Simulation summary

amorphous In-Ga-Zn oxide (In:Ga:Zn = 5:1:3), O atom (bonded to 2 In, 1 Ga and 1 Zn; 3.73 Å from the defect) at interstitial H (charge -1; as a hydroxyl; nearest metals In at 2.5 Å, In at 2.6 Å, In at 2.6 Å, Ga at 2.7 Å and Zn at 3.0 Å) | HSE06 on r2SCAN geometries (remark: such values missed their lab check; a learned potential made the glass; it may ionize in a larger cell; metals trap two of the electrons, and in HSE06 such forms are almost never as stable as charge +1) | ¹⁷O quadrupolar coupling constant C_Q: 2.63 MHz
O vacancy with 2 H atoms added near the interface between Al2O3 and GaN(0001), GaN(0001)/a-Al2O3, Ga face, interface 1, distance 2.7 Å into a-Al2O3 | r2SCAN (remark: one site in one model; one charge is only metastable; the passivant doesn't stay bonded at the defect; the defect moves or rebonds away from this site; the same calculation in HSE06 missed its lab check) | thermodynamic charge transition level ε(+3/+2) referenced to the GaN valence band maximum: -0.43 eV
niobium disilicide (P6_222), Mo diffusing by the vacancy mechanism, Nb-site substitutional–vacancy pair, vacancy also on the Nb site | r2SCAN | net Bader charge of the Mo atom in the transition state: 0.24 e | μ(Mo) at the transition state: 0 μB | transition-state relaxation volume: -0.3 Å³ | nearest molybdenum-silicon distance at the transition state: 2.52 angstrom | nearest molybdenum-niobium distance at the transition state: 3.24 angstrom
amorphous InGaZnO_x (In/Ga/Zn molar ratio 1/3/2), O atom (bonded to 1 In, 1 Ga and 1 Zn; 3.52 Å from the defect) at an O vacancy with one H 2.6 Å away (charge -1; as H on metal; the missing O was bonded to 1 Ga and 3 Zn; the metals nearest to the vacant site are Ga at 1.5 Å, Zn at 1.7 Å, Zn at 1.8 Å, Zn at 3.0 Å and Ga at 3.3 Å) | r2SCAN (remark: not checked against measurements; a learned potential made the glass; metals trap two of the electrons, and in HSE06 such forms are almost never as stable as charge +1; without the cell's charged background, about 0.2 eV higher per unit of positive charge; with the core hole its sign may differ) | initial-state contribution to the O 1s binding energy shift from the average over O atoms in the defect-free film: -0.31 eV | O 1s binding energy shift without final-state effects, relative to the same atom in the absence of the defect: -0.07 eV
c-silicon, pair made of substitutional Te and substitutional C (Te_Si–C_Si), charge state +1, total spin 1/2, approximate point group C3v | DD-PBE0 on HSE06 geometries (remark: sensitive to the k-mesh) | total spin population on the C atoms: 0.51 electrons | total spin population on the Si atoms: 0.44 electrons | total spin population on the Te atoms: 0.05 electrons
bare (1-102)-oriented α-Al2O3 substrate, ordered monolayer of the phosphonic acid C6H7O3P (R-PO(OH)2 → RPO3H* + H*, R = phenyl, H* on a surface anion), molecules packed at 2.74 per nm², 2 to a cell | BEEF-vdW on rev-vdW-DF2 geometries (remark: this kind of calculation missed its lab check; such changes were mostly too negative; protons moved, so the layer isn't quite the equation's product) | vacuum level shift ΔE_vac on coating, excluding band bending: -0.07 eV
non-crystalline In-Zn oxide of metal composition In:Zn = 5:1, In atom (bonded to 5 O and 1 H; to 5 O without the defect; 1.88 Å from the defect) at interstitial H (charge -1; as H on metal; nearest metals In at 1.9 Å, In at 1.9 Å, In at 3.1 Å, In at 3.3 Å and Zn at 3.4 Å) | LAK on r2SCAN geometries (remark: such values missed their lab check, which had only other elements; a learned potential made the glass; usually not the lowest form at this charge) | C_Q(¹¹⁵In): -196 MHz
added Mn atom in a-InGaZnO4, net charge +3, mean of the cells | PBEsol on r2SCAN geometries (remark: not checked against measurements; a learned potential made the glass; a lower path may be missing) | effective migration barrier over 10 Å, measured from the lowest site: 2.95 eV
bare Ir(111), ordered monolayer of the carboxylic acid C12H25NO2 (R-COOH → RCOO* + ½ H2, R = 11-aminoundecyl) | r2SCAN+rVV10 on rev-vdW-DF2 geometries (remark: not checked against measurements; a thicker slab probably binds a little more strongly; a small difference, which magnifies errors) | differential reaction energy per molecule from 3.93 to 4.49 molecules/nm² (negative = favorable): -2.1 eV | differential reaction energy per molecule from 4.49 to 5.24 molecules/nm² (negative = favorable): -1.3 eV
amorphous Ga2O3, Ga atom (neighbours O at 1.89, 1.93, 1.96 and 2.01 Å; H at 1.66 Å; nearest metal Ga at 2.68 Å; 1.66 Å from the defect) at interstitial H (charge -1; as H on metal; nearest metals Ga at 1.7 Å, Ga at 1.9 Å, Ga at 2.8 Å, Ga at 3.2 Å and Ga at 3.3 Å) | HSE06 on r2SCAN geometries (remark: such values missed their lab check; a learned potential made the glass; usually not the lowest form at this charge) | gallium-71 quadrupolar coupling C_Q: -17.3 MHz | electric-field-gradient (EFG) asymmetry η: 0.40
non-crystalline Ga-Zn oxide of metal composition Ga:Zn = 1:5, Zn atom (bonded to 4 O; 3.06 Å from the defect) at interstitial H (charge +1; as a hydroxyl; nearest metals Zn at 2.4 Å, Zn at 2.6 Å, Zn at 3.1 Å, Ga at 3.1 Å and Zn at 3.1 Å) | r2SCAN (remark: such values missed their lab check; a learned potential made the glass) | ⁶⁷Zn quadrupole coupling C_Q (eQV_zz/h): 15.7 MHz | electric-field-gradient (EFG) asymmetry η: 0.36
gaseous Se(SH)2, name: bis(sulfanyl)selenium | binary-encounter-Bethe (BEB) theory on G0W0 levels//ωB97X-D3(BJ) (remark: this method missed its lab check) | total electron-impact ionization cross section at the peak: 13.1 Å²
InAlP2 (P-4m2), Te substituting for P (Te_P) | r2SCAN with HSE06 band edges (remark: a further charge may be stable; this method missed its lab check) | maximum stable charge state, q_max: 1 e | lowest stable net charge: 0.00 e
4H-SiC (P63mc), Cl on C's site next to vanadium (V, which isn't a vacancy) on Si's site, on the quasi-cubic site of C and the quasi-cubic site of Si, net spin 1 μB at charge +3 and 2 μB at charge +2 | DD-r2SCAN (remark: such values missed their lab check) | PL band width W(0 K) for electron capture by the +3 state: 0.39 eV
the aqueous conversion of [Ba(C4H4O6)(H2O)6] (distorted tricapped trigonal prismatic, singlet, ligand bound by 2 alcohol OH and 1 carboxyl O, protonated at coordinated alcohol O ×2) to [Ba(C4H4O6)(H2O)5] (dodecahedral, singlet, ligand bound by 2 alcohol OH and 1 carboxyl O, protonated at coordinated alcohol O ×2), balanced by liquid water; ligand, in any protonation state: L-tartrate | LC-ωPBE-D3(BJ)/SMD//B3LYP-D4 with no outer waters (remark: not checked against measurements) | change in standard Gibbs free energy at 25 °C: -6.1 kJ/mol
tetragonal rutile stannic oxide, pair made of In substituting for Sn and In substituting for Sn (In_Sn–In_Sn), ground-state configuration in each charge state | HSEsol (remark: the pair may not be bound; not checked against measurements) | algebraically smallest eigenvalue of Pij, the elastic dipole tensor, in the -2 charge state with EF at the valence-band edge (positive if the crystal expands): 12.5 eV | elastic dipole tensor, middle principal component, q = -2, EF at VBM, positive if the defect expands the lattice: 13.1 eV | P1 in the -2 charge state for EF = Ev (elastic dipole principal values ordered P1 ≥ P2 ≥ P3, positive for dilatation of the crystal): 15.0 eV
tetragonal ZrO2 (P42/nmc) whose cation sites are 3.12% Y and 3.12% Gd and whose O sites are 1.56% vacant for charge compensation, fully relaxed Zr30YGdO63 supercell, one special quasi-random structure | PBEsol (remark: not checked against measurements) | shortest pseudocubic lattice parameter: 5.086 angstrom | intermediate pseudocubic lattice parameter: 5.094 angstrom | longest edge of the pseudocubic cell: 5.161 angstrom
amorphous InGaZnO_x (In/Ga/Zn molar ratio 1/3/6), O atom (neighbours Ga at 1.82 Å (which has 4 O), Ga at 1.95 Å (5 O), In at 2.12 Å (6 O)), pristine, quenched model 6 | LAK ΔSCF on r2SCAN geometries (remark: not checked against measurements; a learned potential made the glass) | EB(O 1s) − ⟨EB(O 1s, defect-free film)⟩: -0.23 eV
cyclo[C(CH3)(SiCl3)CHCHCHCH]* → cyclo[C(CH3)(SiCl2)CHCHCHCH]* + Cl* on the Si-terminated ZrSi2(021) surface (axes c < a < b) | RPBE//rev-vdW-DF2 (remark: the reactant is unbound in this method, so this means little) | forward activation barrier from the adsorbed reactant: 1.44 eV
gas-phase protolysis Rh(MeCp)(chd) + PH3 → Rh(PH2)(chd) + MeCpH, MeCpH: 1-methylcyclopentadiene, chd: 1,3-cyclohexadiene | ωB97X-D3(BJ) | entropy change from separated reactants to the transition state on the singlet potential energy surface at 298 K and 1 bar: -151.4 J/(mol K) | zero-point energy correction to the activation enthalpy from separated reactants (singlet pathway): -3.2 kJ/mol
gaseous Mo(CO)2(CNMe), name: dicarbonyl(methyl isocyanide)molybdenum | binary-encounter-Bethe (BEB) theory on G0W0 levels//ωB97X-D3(BJ) (remark: not checked against measurements) | electron-impact ionization rate constant (Maxwellian EEDF, Te = 2 eV): 2.1e-15 m³/s | electron-impact ionization rate constant (Maxwellian EEDF, Te = 3 eV): 9.9e-15 m³/s | electron-impact ionization rate constant (Maxwellian EEDF, Te = 5 eV): 4.3e-14 m³/s | electron-impact ionization rate constant (Maxwellian EEDF, Te = 10 eV): 1.7e-13 m³/s
bare AlN (10-10) substrate, F atom (bonded to Al of the surface) of reacted F2 (split into 2 × F (on Al)), adsorbed at an areal density of 1.08/nm² | r2SCAN ΔSCF on r2SCAN+rVV10 geometries (remark: its lab check passed, but had no case like this; other products may be lower) | F 1s core-level binding energy (CLBE, from the surface's pre-adsorption vacuum level, aligned to one measured peak): 689.23 eV
gas-phase dissociative ionization e⁻ + SeCl(OtBu) → SeCl⁺ + OtBu + 2 e⁻ | CCSD(T)//ωB97X-D3(BJ) (remark: not checked against measurements) | reaction threshold energy from thermochemistry at 0 K: 11.83 eV
alpha-AlF3(11-20), ligand transfer F* + Hhfac → hfac* + HF, which hands hfac to a top Al atom (originally bonded to 5 F), surface unit cell of 1.39 nm² | ωB97M-V//r2SCAN+rVV10 (remark: not checked against measurements; includes a rearrangement after desorption) | energy change on desorption of the gaseous product: -0.46 eV
monoclinic hafnia (P2_1/c), pair made of interstitial H and In substituting for Hf (H_i–In_Hf), charge +1, spin 1/2, about C1 symmetry, nucleus: O with 3 Hf at 2.09 to 2.14 Å and 1 O at 2.32 Å, 2.32 Å from the atom with the most spin | HSE06 | smallest-magnitude principal value of the ¹⁷O hyperfine tensor: 2.50 MHz | ¹⁷O HFC principal value Aii (second largest in magnitude): 3.39 MHz | largest-magnitude principal value of the ¹⁷O hyperfine tensor: -148 MHz | core correction A1c to the ¹⁷O Fermi-contact hyperfine coupling: 43.0 MHz
hexagonal gallium(III) nitride, Ru substituting for Ga (Ru_Ga), charge -1, spin 2, about Cs symmetry, nucleus: Ga with 4 N at 1.95 Å, 5.22 Å from the atom with the most spin | HSE06 (remark: the ground state is unsure; the isotropic part lacks core polarization) | gallium-69 contact hyperfine constant: 4.94 MHz | ⁶⁹Ga anisotropic hyperfine parameter b (A∥ = a + 2b): 0.38 MHz
reaction RuCp2* → Ru(Cp)* + (Cp)* on Ru(10-15) precovered with 8.9 NH per nm², 1.69 nm² surface supercell | r2SCAN+rVV10//rev-vdW-DF2 (remark: the same calculation in rev-vdW-DF2 missed its lab check on clean surfaces' barriers; it binds differently on the clean surface) | difference in gas-referenced transition-state energy between the covered and clean surfaces (covered − clean): 4.06 eV
zero-bias MIM junction of FE HfO2(001) (Pca2_1) with Mo(110) on both sides, 8 cation planes thick, bcc Mo strained to fit the film, abrupt single-domain model, polarization counted from cubic fluorite, with 1 O removed for each outermost cation at its top interface, at the bottom electrode | RPBE on r2SCAN+rVV10 geometries (remark: the same calculation in r2SCAN+rVV10 missed its lab check; includes any change in the interface's bonding) | ferroelectric modulation of the electron barrier height (polarisation away from minus towards the electrode): -0.65 eV
the gas-phase protolysis TiI4 + CH3SH → Ti(CH3S)I3 + HI | transition-state theory with Eckart tunneling on PBE0-D3(BJ)//ωB97X-D3(BJ) (remark: the same calculation in ωB97M-V missed its lab check on rates) | log10 of the high-pressure-limit rate constant (cm³ molecule⁻¹ s⁻¹) at 100 °C: -21.8 | log10 of the high-pressure-limit rate constant (cm³ molecule⁻¹ s⁻¹) at 200 °C: -20.1 | log10 of the high-pressure-limit rate constant (cm³ molecule⁻¹ s⁻¹) at 300 °C: -18.9 | log10 of the high-pressure-limit rate constant (cm³ molecule⁻¹ s⁻¹) at 400 °C: -18.1
zinc-blende GeSi, interstitial B (B_i), ordered host, defect in charge state +1 | r2SCAN + T-matrix (remark: not checked against measurements; the real, disordered material conducts heat much less well) | ν_res, lowest resonant scattering frequency of phonons, sharp or broad, from phase shifts: 3.6 THz
h-boron nitride, pair made of Si substituting for B and O substituting for N (Si_B–O_N), at the measured lattice, charge -1, spin 1/2, about C1 symmetry, nucleus: B with 3 N at 1.43 to 1.47 Å, 2.87 Å from the atom with the most spin | PBEsol on HSE06 geometries (remark: this charge is never the stable one) | isotropic ¹¹B hyperfine coupling constant: 7.65 MHz | ¹¹B anisotropic hyperfine constant b (A∥ = a + 2b): 0.68 MHz | CQ(¹¹B): 3.35 MHz | local spin population from Voronoi analysis: 0.007 electrons
clean Cu(100), surface Cu atom (bonded to 8 Cu, and to 2 C of the adsorbate; 0.2 Å above the adsorbate-free surface's top heavy atom) beside intact adsorbed hexafluoroacetylacetone (enol), adsorbed at an areal density of 0.99/nm² | RPBE ΔSCF on r2SCAN+rVV10 geometries (remark: its lab check passed, but had no case like this) | Cu 2p3/2 binding energy (referenced to the Fermi level, calibrated to one measured line): 932.70 eV | ΔEB(Cu 2p3/2) relative to the substrate line: -0.11 eV